Simulation summary

formula & space group & system & functional & remark & surface energy per unit area [J/m²] & experiment \\
\hline
(11-20) hexagonal Na3I2Br surface & No. 187 & t_film = 8.6 Å & PET-OMat-S (machine-learned potential) & - & 0.14 & - \\
MgO & Fm-3m & (110) surface, 8.9 Å film & revPBE & doubtful: it includes the strain energy of another functional's geometry & 2.00 & MgO (Fm-3m): surface energy 1.2 J/m² (298 K) \\
(110) cubic Mo2TaNb surface & No. 225 & t_film = 9.0 Å & WC & doubtful: it includes the strain energy of another functional's geometry & 2.85 & - \\
(100) tetragonal PNbS4 surface & No. 82 & t_film = 5.6 Å & r2SCAN meta-GGA & doubtful: the cells may differ in a second way, such as a distortion that only some of them made, so their differences needn't come from the stated change & 0.22 & - \\
(010) monoclinic ZnPbO2 surface & No. 11 & t_film = 9.2 Å & r2SCAN meta-GGA & doubtful: the cells may differ in a second way, such as a distortion that only some of them made, so their differences needn't come from the stated change & 0.44 & - \\
CsCl-type CsI & Pm-3m & (110) surface, 6.4 Å film & PET-OMat-S (machine-learned potential) & - & 0.09 & - \\
TiCrSb2 & P-3m1 & (11-20) surface, 6.1 Å film & DFT (PBE) & doubtful: it includes the strain energy of another functional's geometry & 1.22 & - \\
LiCuSn2 & P-3m1 & (11-20) surface, 4.2 Å film & DFT (PBE) & - & 0.63 & - \\
(11-20) trigonal Si2CGe surface & No. 156 & t_film = 3.5 Å & PET-OMAD-S (machine-learned potential) & - & 0.63 & - \\
(110) orthorhombic LiSi2N3 surface & No. 36 & t_film = 13.8 Å & DFT (PBE) & - & 1.63 & - \\
HfZrSi2 & P21/m & (010) surface, 3.8 Å film & PET-MAD-S 1.6 (machine-learned potential) & - & 1.96 & - \\
zinc-blende ZnS & F-43m & (110) surface, 17.1 Å film & PET-OMat-S+D3(BJ) (machine-learned potential) & - & 0.69 & - \\